Simulation summary

crystal	symmetry	case	functional	remark	result
V5RuFe4	P4/mmm	-	MACE-MPA-0 (machine-learned potential)	-	elastic constant C44 73.30 GPa; Poisson's ratio (Hill average) 0.390; longitudinal speed of sound in a polycrystal 5.505 km/s; transverse speed of sound in a polycrystal 2.340 km/s; elastic Debye temperature 341.3 K
HfSbS4	-	P substitutional on S (next to 2 Hf and 1 Sb) in a sheet, sublattice concentration 1/24	BEEF-vdW	-	density of states within about 0.4 eV of the Fermi level 0.267 states/eV per atom
Ca3PdAg2	P4/mmm	neutral Ca vacancy (14-fold site), 24-atom cell	DFT-r2SCAN	-	mean outward shift of the defect site's first shell of neighbours -0.153 Å; largest shift of a host atom 1.605 Å
TiMn2O6	P-31m	-	DFT-r2SCAN	not the ground state	electron effective mass 0.90 m_e
Pt5PdNi6	Immm	-	r2SCAN+rVV10	-	magnetic moment 0.64 μB/atom
Mo2Ga2C	P63/mmc	-	DFT (LDA)	-	formation energy -0.22 eV/atom
Sn2Ge4SeTe5	Pm	neutral vacant Te site (site 3 of 5), 24 atoms per supercell	DFT-r2SCAN	-	calculated gap between filled and empty levels 0.000 eV
YGe2NbO6	Amm2	-	DFT-r2SCAN	-	volume 15.0 Å³/atom
Sr2Au4Al3Ge	P-4m2	Ga substituting for Ge, 1 in 4	DFT-r2SCAN	-	lattice constant a 4.499 Å; lattice constant c 10.49 Å; mean distance from the doped site to its 4 nearest neighbours 2.636 Å; change in volume per atom -0.206 %
CdGa2SnAs4	I-42m	-	r2SCANh	-	calculated widest gap near the Fermi level 0.733 eV; calculated gap between filled and empty levels 0.733 eV
Fe5Co3B8	Cm	Zn substituting for Co (site 1 of 2), 1 in 6	SevenNet-0 (machine-learned potential)	-	substitution energy 1.48 eV
Ra2TeH2	I4/mmm	(101) surface, 12.7 Å film	TPSS	-	calculated smallest direct gap 1.843 eV
CaAg5F8	I-4	Cl substitutional on F (2-fold site), sublattice concentration 1/16	DFT-PBEsol	-	substitution energy 0.86 eV
MgIr2In(110) surface	Fm-3m	8.9 Å slab	DFT-PBEsol	-	work function 4.48 eV
La4PdPSeS	P2/m	-	DFT-r2SCAN	-	volume 27.6 Å³/atom
Pd6Ag2B	Fm-3m	(111) surface, 18.5 Å film	DFT-PBEsol	doubtful	density of states within about 0.2 eV of the Fermi level 0.585 states/eV per atom